[DFT (r2SCAN)] amorphous InGaZnO4 of low density (5.24 g/cm³), O atom (bonded to 2 In, 1 Ga and 1 Zn at 1.92 to 2.18 Å), defect-free, quenched sample 7 (remark: such values missed their lab check; a learned potential made the glass): ¹⁷O quadrupolar coupling constant C_Q = 2.70 MHz, electric-field-gradient (EFG) asymmetry η = 0.46
[HSE06 on r²SCAN geometries] a-In–Ga–Zn–O with cation ratio In:Ga:Zn = 4:1:1, O atom (bonded to 3 In; 2.68 Å from the defect) at an O vacancy (charge +2; the missing O was bonded to 4 In; nearest metals In at 2.2 Å, In at 2.2 Å, In at 2.7 Å, In at 3.4 Å and In at 3.7 Å) (remark: such values missed their lab check; a learned potential made the glass; includes a lasting rearrangement of the glass): ¹⁷O quadrupolar coupling constant C_Q = 5.09 MHz
[LAK on r²SCAN geometries] amorphous In-Ga-Zn oxide (In:Ga:Zn = 3:1:2), O atom (bonded to 2 In and 2 Zn; 3.58 Å from the defect) at an O vacancy (charge +2; the missing O was bonded to 1 In, 1 Ga and 2 Zn; nearest metals Zn at 2.3 Å, In at 2.7 Å, Zn at 2.7 Å, Ga at 2.9 Å and Ga at 3.3 Å) (remark: such values missed their lab check; a learned potential made the glass): ¹⁷O quadrupolar coupling constant C_Q = -1.75 MHz
[LAK on r²SCAN geometries] amorphous In-Ga-Zn oxide (In:Ga:Zn = 1:2:1), O atom (bonded to 1 In, 2 Ga and 1 Zn; 2.51 Å from the defect) at an O vacancy holding one H (charge -1; as H on metal; the missing O was bonded to 1 Ga and 3 Zn; nearest metals Zn at 1.7 Å, Zn at 1.8 Å, Zn at 2.3 Å, Ga at 2.8 Å and In at 3.5 Å) (remark: such values missed their lab check; a learned potential made the glass; metals trap two of the electrons, and in HSE06 such forms are almost never as stable as charge +1; the sign means little, as η is near 1): ¹⁷O quadrupolar coupling constant C_Q = 2.28 MHz
[HSE06 on r²SCAN geometries] amorphous Ga2O3 (a-Ga2O3), O atom (bonded to 3 Ga; 3.73 Å from the defect) at an O vacancy (charge +2; the missing O was bonded to 3 Ga; nearest metals Ga at 2.0 Å, Ga at 2.1 Å, Ga at 2.7 Å, Ga at 3.0 Å and Ga at 3.0 Å) (remark: such values missed their lab check; a learned potential made the glass): ¹⁷O quadrupolar coupling constant C_Q = -5.62 MHz
[HSE06 on r²SCAN geometries] a-In–Ga–Zn–O with cation ratio In:Ga:Zn = 1:1:2, O atom (bonded to 1 Ga and 2 Zn; 2.73 Å from the defect) at interstitial H (charge -1; as a hydroxyl; nearest metals Zn at 2.3 Å, Zn at 2.4 Å, In at 2.5 Å, Zn at 2.8 Å and Zn at 3.1 Å) (remark: such values missed their lab check; a learned potential made the glass; metals trap two of the electrons, and in HSE06 such forms are almost never as stable as charge +1): ¹⁷O quadrupolar coupling constant C_Q = -4.33 MHz